* ordered Ta<sub>0.4</sub>Nb<sub>0.6</sub>N in C2/m, no. 12: SevenNet-l3i5 (machine-learned potential) (remark: without LO-TO splitting) highest zone-center phonon 539 cm⁻¹
* zirconium disulfide (ZrS<sub>2</sub>), two-dimensional structure, biaxial in-plane strain ε = +1.5%: DFT (PBEsol) (remark: without LO-TO splitting) highest zone-center phonon 331 cm⁻¹
* Ba2F2ClI in P4mm, +0.5% uniaxial strain along [110]: DFT (PBEsol) (remark: without LO-TO splitting) highest zone-center phonon 274 cm⁻¹
* TaTi<sub>2</sub>VSi<sub>4</sub> in Pmm2, no. 25: PET-OMAD-S (machine-learned potential) (remark: doubtful: it relaxed to a cell whose proportions differ from the given one's by over 8%; without LO-TO splitting) highest zone-center phonon 419 cm⁻¹
* tin diselenide (SnSe<sub>2</sub>), two-dimensional structure, biaxial in-plane strain ε = -1.2%: DFT (PBE) (remark: without LO-TO splitting) highest zone-center phonon 256 cm⁻¹
* Ga<sub>4</sub>PAsSb<sub>2</sub> in Pm, no. 6: SevenNet-l3i5 (machine-learned potential) (remark: without LO-TO splitting) highest zone-center phonon 322 cm⁻¹
* InAs2AlN4 in P-4m2: PET-OMat-S (machine-learned potential) (remark: without LO-TO splitting) highest zone-center phonon 513 cm⁻¹
* Cd2SSe in R3m, +0.5% biaxial strain in the (0001) plane: PBE+D3 (remark: without LO-TO splitting) highest zone-center phonon 258 cm⁻¹
* ordered Hf<sub>0.5</sub>Zr<sub>0.5</sub>S<sub>2</sub> in P-4m2, no. 115: DFT (PBEsol) (remark: without LO-TO splitting) highest zone-center phonon 381 cm⁻¹
* Al<sub>4</sub>P<sub>2</sub>AsSb in Pmm2, no. 25, uniaxial [001] strain of +3%: DFT (PBEsol) (remark: without LO-TO splitting) highest zone-center phonon 393 cm⁻¹
* ordered ZnSe<sub>0.875</sub>Te<sub>0.125</sub> in R3m, no. 160: Stillinger-Weber (force field) (remark: without LO-TO splitting) highest zone-center phonon 332 cm⁻¹
* omeiite (OsAs2) in Pnnm: DFT-LDA (remark: without LO-TO splitting) highest zone-center phonon 324 cm⁻¹